Simulation summary

ωB97M-V//r2SCAN+rVV10 run on amorphous Ta2O5 surface with an OH density of 4.7 nm⁻², Hf(NO3)4 adsorbed, 1.27 nm² cell (remark: not checked against measurements; one patch of a glass that a learned potential made; the slab has a lower form) finished: molecular adsorption energy (negative if bound) = -2.60 eV